Computed values

monoclinic InGaZnO4 in P2/m, N–Sn defect pair (N(O)–Sn(In)), with its cations ordered, on the In site with 6 O neighbours at a mean 2.19 Å and the O site with 1 Ga + 3 In neighbours at a mean 2.15 Å, net spin 1 μB at charge +3 and 2 μB at charge +2, in a metastable form at charge +2
functional: r2SCAN meta-GGA
remark: it has rearranged away from the named sites; one charge is never the lowest (negative U); the pair isn't bound at some charges; one vibration describes it poorly; from an extrapolated curve; such values missed their lab check
Huang Rhys factor (charge +2, from the geometry of charge +3): 46

m-ZrO2, C substituting for O, on the O site with 3 Zr neighbours at a mean 2.09 Å, net spin 1 μB at charge +5 and 0 μB at charge +4, in a metastable form at charge +5
functional: HSE06 hybrid DFT
remark: it has rearranged away from the named sites; one charge is never the lowest (negative U); one vibration describes it poorly; such values missed their lab check
Huang Rhys factor (charge +5, from the geometry of charge +4): 24
effective phonon energy (charge +5, along the +5/+4 configuration coordinate): 82 meV
Huang Rhys factor (charge +4, from the geometry of charge +5): 37
effective phonon energy (charge +4, along the +5/+4 configuration coordinate): 44 meV
emission width at 0 K (electron capture at charge +5): 0.45 eV